First-principles data

- rocksalt MgO, nitrogen–fluorine complex (N_{O}–F_{O}), charge +1, spin 1/2, about C2 symmetry, nucleus: O with 6 Mg at 2.09 to 2.11 Å, 3.02 Å from the atom with the most spin, mean of 2 alike: PBEsol on HSE06 geometries ¹⁷O Fermi contact term -0.13 MHz, axial component of the ¹⁷O hyperfine tensor, (A∥ − A_iso)/2 -2.15 MHz, Voronoi atomic spin population ρ 0.011 electrons
- SiO₂-capped Si₀.₇₅Ge₀.₂₅(001) pseudomorphically strained to silicon, Si atom (bonded to 3 Si at 2.32 to 2.37 Å and 1 Ge at 2.41 Å; 3.9 Å from the defect's centre; 6.3 Å into the Si0.75Ge0.25 from the interface) at a Ge vacancy (charge -2; 6.3 Å into the Si0.75Ge0.25 from the interface) in a stack: HSE (remark: one small model of the interface; the alloy is an ordered stand-in) IAO partial charge on Si in the ground state -0.01 e
- amorphous In-Ga-Zn oxide (In:Ga:Zn = 1:2:1), O atom (bonded to 1 In and 2 Ga; 2.88 Å from the defect) at an O vacancy holding two H (charge +2; as one H on metal and a hydroxyl; the missing O was bonded to 2 Ga and 1 Zn; nearest metals Ga at 1.7 Å, Zn at 2.1 Å, Ga at 2.9 Å, Ga at 3.1 Å and Zn at 3.3 Å): HSE06 on r2SCAN geometries (remark: such values missed their lab check; a learned potential made the glass; includes a lasting rearrangement of the glass) C_Q(¹⁷O) 6.18 MHz
- the gas-phase protolysis TaH3Cp2 + CH3CH2OH → TaH2(CH3CH2O)Cp2 + H2: transition-state theory with Eckart tunneling on PBE0-D3(BJ)//ωB97X-D3(BJ) (remark: the same calculation in ωB97M-V missed its lab check on rates) log₁₀ of the rate coefficient in cm³ molecule⁻¹ s⁻¹ at 100 °C in the high-pressure limit -32.7, log₁₀ of the rate coefficient in cm³ molecule⁻¹ s⁻¹ at 200 °C in the high-pressure limit -28.9, log₁₀ of the rate coefficient in cm³ molecule⁻¹ s⁻¹ at 300 °C in the high-pressure limit -26.4, log₁₀ of the rate coefficient in cm³ molecule⁻¹ s⁻¹ at 400 °C in the high-pressure limit -24.6
- amorphous In-Ga-Zn-O (In:Ga:Zn = 2:3:1), random atom, undefected: HSE06 ΔSCF on r2SCAN geometries (remark: not checked against measurements; a learned potential made the glass) mean shift in Zn 2p core-electron binding energy (ΔCEBE) across the 4 sites whose first coordination shell is 5 O, measured from the Zn average in the defect-free film 0.09 eV
- amorphous In-Ga-Zn-O (In:Ga:Zn = 3:1:1), O atom (bonded to 2 In and 1 Zn; 3.08 Å from the defect) at an O vacancy with one H 2.8 Å away (charge -1; as H on metal; the missing O was bonded to 3 In and 1 Ga; the metals nearest to the vacant site are Ga at 1.4 Å, In at 2.0 Å, In at 2.5 Å, In at 3.6 Å and Ga at 3.9 Å): HSE06 on r2SCAN geometries (remark: such values missed their lab check; a learned potential made the glass; metals trap two of the electrons, and in HSE06 such forms are almost never as stable as charge +1) C_Q(¹⁷O) 5.17 MHz
- WCl₅–Cl bond-breaking step WCl₆* → WCl₅* + Cl* on Si-terminated t-WSi₂(112) with 4.8 CH₃ nm⁻² preadsorbed, 1.24 nm² surface supercell: rev-vdW-DF2 (remark: this method missed its lab check on clean surfaces' barriers; includes a transfer of charge that depends on the cell, and is probably overstated; the barrier may be too high, as the path starts above the reactants' lowest state; the layer rearranges into a higher form than its reference, and a lower one may exist) forward barrier E_a,fwd, referenced to the adsorbed reactant 0.69 eV
- GaN(101̄0) passivated with a single NH₂ on every outermost Ga and a single H on every outermost N, etch step *Ga + *NH2 + HF(g) → *Ga-F + NH3(g) (HF turning NH2 into NH3; once the site has reacted with 1 HF), 0.99 nm² supercell: HSE06-D3(BJ)//r2SCAN+rVV10 (remark: not checked against measurements; a better way to the gas may need less) desorption energy of the gas-phase product 0.28 eV
- amorphous In-Ga-Zn oxide (In:Ga:Zn = 4:1:1), O atom (bonded to 3 In and 1 Zn; 3.31 Å from the defect) at an O vacancy (charge +2; the missing O was bonded to 2 In and 1 Ga; nearest metals In at 2.5 Å, Ga at 2.6 Å, In at 2.6 Å, In at 3.2 Å and In at 3.5 Å): r²SCAN (remark: such values missed their lab check; a learned potential made the glass; the sign means little, as η is near 1) C_Q(¹⁷O) 3.30 MHz, electric field gradient asymmetry parameter 0.90
- Mo-for-Ni substitution at the (101) twin boundary of MnP-structure NiSi, 0.99 solute atoms/nm²: RPBE (remark: not checked against measurements; a lower structure may exist) most-stable-site segregation energy, bulk NiSi same-site reference, negative when bound -0.06 eV
- otherwise clean AlSb(110) surface, reaction H* + H* → H2(g) (recombinative desorption) at two bonded surface atoms (Al-H and Sb-H), surface cell area 1.61 nm²: transition-state theory on ωB97M-V//r2SCAN+rVV10 (remark: r2SCAN+rVV10 missed its lab check on barriers) base-10 logarithm of the barrier-crossing rate constant in s⁻¹ at 400 °C 3.8, base-10 logarithm of the barrier-crossing rate constant in s⁻¹ at 550 °C 5.5, base-10 logarithm of the barrier-crossing rate constant in s⁻¹ at 700 °C 6.6
- polar orthorhombic ZrO₂ (space group Pca2_1) with 6.25% of the cations replaced by Ge and 6.25% by Ce, no applied stress, one SQS realization with cell contents Zr₂₈Ge₂Ce₂O₆₄: r2SCAN+rVV10 effective coordination number of oxygen 3.1, average bond distance of O to its bonded neighbors 2.119 Å